Calculated properties

Compound, Symmetry, Case, Method, Remark, Result
BaRuPtO6, P312, "neutral Cu interstitial, 27-atom cell, from the pure elements", DFT-PBEsol, doubtful, formation enthalpy 0.05 eV
ZrRuCo2B, No. 123, "neutral antisite Ru on the Co sublattice, supercell size: 30 atoms", DFT-PBEsol, -, density of states within about 0.4 eV of the Fermi energy 0.543 states/eV per atom; degree of spin polarisation around E_F -13.72 %; net spin magnetic moment per cell 4.419 μB; maximum local spin moment 0.492 μB